## SrPuO4 (R-3m)
r2SCAN+SOC results
remark: doubtful
density of states within about 0.4 eV of the Fermi level: 0.391 states/eV per atom

## SrPt3 (R-3m, no. 166)
MS-PBEl results
density of states within about 0.4 eV of the Fermi level: 0.571 states/eV per atom

## Hf4SSe6Te (P3m1, no. 156), As on the Se site (site 6 of 6), 1/24 substitution
r2SCAN+D3(BJ) results
density of states within about 0.4 eV of the Fermi level: 0.126 states/eV per atom

## Ru3PtAl4 (Pmmm)
hybrid DFT (HSE06) results
density of states within about 0.4 eV of the Fermi level: 0.284 states/eV per atom

## HfZr3Ti4N4 (Pm, no. 6)
r2SCAN+SOC results
density of states within about 0.4 eV of the Fermi level: 0.478 states/eV per atom

## CeIr2Sn2 (Cmme, no. 67), La on the Ce site, 1/6 substitution
EV93 results
density of states within about 0.4 eV of the Fermi level: 1.159 states/eV per atom
spin polarisation near the Fermi level: 46.58 %
net spin moment of the cell: 4.318 μB
largest spin moment on one atom: 0.782 μB

## HfTa2AlC2 (P63/mmc), Ti substituting for Hf, 25% Ti
DFT (r2SCAN) results
density of states within about 0.4 eV of the Fermi level: 0.263 states/eV per atom

## Cr3C2 (chrome carbide) (Cmcm, no. 63), Si on the C site (6-fold site), 1/12 substitution
HSE12s results
remark: doubtful: this method may have relaxed the cell to another structure than the given one
density of states within about 0.4 eV of the Fermi level: 0.381 states/eV per atom

## Hf2Ge (P-62m), neutral Ge vacancy (site 2 of 2), 27-atom cell
DFT (PBEsol) results
density of states within about 0.4 eV of the Fermi level: 0.642 states/eV per atom

## ZrPd5As (P4/mmm, no. 123), neutral vacant Zr site, 28 atoms per supercell
DFT (PBEsol) results
density of states within about 0.4 eV of the Fermi level: 0.294 states/eV per atom

## MoVS3Se (P3m1), W substituting for V (next to 6 S), 1 in 6
rVV10 results
density of states within about 0.4 eV of the Fermi level: 0.294 states/eV per atom
spin polarisation near the Fermi level: -12.99 %
largest spin moment on one atom: 0.821 μB

## 1T-titanium diselenide
optB88-vdW results
density of states within about 0.4 eV of the Fermi level: 0.346 states/eV per atom